Computed values

IrPdCuGa (F-43m, No. 216) (+2% biaxial strain in the (001) plane) was studied in HSEsol+SOC, where its volume equals 13.3 Å³ per atom.
Y2InAl (Amm2) was studied in PET-OMAD-S (machine-learned potential), where its lowest optical phonon at the zone centre (negative if imaginary) equals 95.47 cm⁻¹.
MgGeN2 (I-42d) was studied in AK13, where its hole mass (harmonic mean over directions) equals 0.740 m_e.
BaMg<sub>2</sub>SbBi (P3m1, No. 156) was studied in TM, where its volume equals 32.5 Å³ per atom.
Within PBEsol, LuZnAsO (P4/nmm) is found to have a volume of 16.2 Å³ per atom.
Within r²SCAN, Sr<sub>2</sub>HfO<sub>4</sub> (Pbam, No. 55) is found to have a static permittivity of 22.3.
MgZrN<sub>2</sub> (R-3m, No. 166) was studied in r²SCAN, where its bulk modulus equals 191 GPa.
Within PBEsol, CaSbO<sub>2</sub>Cl (P2<sub>1</sub>/m, No. 11) (-1% biaxial strain in the (001) plane) is found to have a calculated band gap of 3.24 eV.
BeHgCdTe<sub>3</sub> (Imm2, No. 44) was studied in r²SCAN (remark: without LO-TO splitting), where its top optical phonon equals 422 cm⁻¹.
Within PBEsol, RbCdAlBr<sub>6</sub> (P312, No. 149) is found to have a lowest optical phonon at the zone centre (negative if imaginary) of 33.47 cm⁻¹, a mean electronic relative permittivity of 3.210, a long-wavelength refractive index (mean over directions) of 1.792 and a birefringence (extraordinary less ordinary index) of -0.179.
Within PBEsol, Bi<sub>2</sub>O<sub>2</sub>S (bismuth oxysulfide) (P-3m1, No. 164) is found to have a volume of 18.2 Å³ per atom.
Mg<sub>2</sub>ZnSSe<sub>2</sub> (Imm2, No. 44) was studied in PBEsol (remark: without LO-TO splitting), where its top optical phonon equals 338 cm⁻¹.